Calculated properties

Crystal & System & Functional & Remark & Result \\
\hline
wurtzite AlN & Hf$_{\mathrm{Al}}$–Sc$_{\mathrm{Al}}$, charge 0, spin 1/2, about C1 symmetry, nucleus: Sc with 4 N at 2.05 to 2.11 Å, part of the defect and with the most spin & PBEsol on HSE06 geometries & not checked against measurements & scandium-45 quadrupole coupling constant (QCC) 15.1 MHz \\
A-La$_{2}$O$_{3}$ & Ti$_{\mathrm{La}}$ center, q = 0, S = 1/2, approximate Cs symmetry & HSE & - & net unpaired spin on all lanthanum atoms combined 0.01 electrons; net unpaired spin on all oxygen atoms combined 0.08 electrons; net unpaired spin on all titanium atoms combined 0.91 electrons \\